Computed values

Calculations on Hf_Si–K_i in alpha-quartz silica [P3221] (charge +1, atom: O with 1 Si at 1.62 Å, 1 Hf at 1.97 Å and 1 K at 2.58 Å, 2.0 Å from the defect) with DFT (r2SCAN) yield a Bader charge of O (ground state) of -1.48 e and a change in the Bader charge of O (from the perfect crystal) of 0.14 e. With r²SCAN on r²SCAN+rVV10 geometries, we obtain for a surface O atom (bonded to 2 Hf, and to O of the adsorbate; level with the adsorbate-free surface's top heavy atom) beside adsorbed atomic O on F-terminated monoclinic HfO2(001) (7.6 bridging F/nm²) (adsorbed at a surface density of 0.95 × 10¹⁴ per cm²) (remark: one of several forms of this termination; the surface is metastable, as it has a lower form) a Bader charge of O (ground state) of -0.63 e.